| crystal | symmetry | case | method | remark | result |
|---|---|---|---|---|---|
| CO₂ | Pa3̄, no. 205 | under 4 GPa pressure | HSE06+D3 | - | electron effective mass 0.74 m₀ |
| InGeBi | Cm, no. 8 | cell parameters taken from InGeSb | HSE06 hybrid DFT | - | calculated band-gap energy 0.00 eV |
| HgPbSe | P4/nmm | - | PET-OMat-S (machine-learned potential) | - | cell volume per atom 31.1 Å^3/atom |
| RuO₄ | C2/c, no. 15 | (001) biaxial strain, ε_∥ = +2%, ε_⊥ = 0 | GW (G0W0@PBEsol) | - | calculated band-gap energy 4.92 eV |
| Co7Al2 | P-3m1 | no spin | DFT-LDA | - | density of states N(E) averaged over approximately E_F ± 0.4 eV 2.253 states/eV per atom |
| Mg₅Eu | P6/mmm, no. 191 | - | DFT (PBEsol) | without LO-TO splitting | maximum zone-center phonon frequency (no LO-TO splitting) 306 cm^-1 |
| Ag₃ZrS₄ | P4̄3m, no. 215 | - | r2SCAN meta-GGA | - | calculated band-gap energy 0.00 eV |
| ordered Sn₀.₅₆₂₅Si₀.₄₃₇₅ | P3m1, no. 156 | under 6 GPa pressure | HSE06 hybrid DFT | - | calculated band-gap energy 0.00 eV |
| InRuMg | Amm2, no. 38 | - | HSE06 hybrid DFT | - | cell volume per atom 16.9 Å^3/atom |
| Zn₃Pd₅ | Cmmm, no. 65 | - | OFR2 | - | density of states N(E) averaged over approximately E_F ± 0.2 eV 0.351 states/eV per atom |
| CoMoGe | P6₃mc, no. 186 | under 6 GPa pressure | vdW-DF-C09 | - | density of states N(E) averaged over approximately E_F ± 0.2 eV 1.040 states/eV per atom |
| CaIn2PbCl6 | R3 | - | DFT-LDA | - | direction-averaged hole mass m_h (harmonic mean) 2.854 m₀ |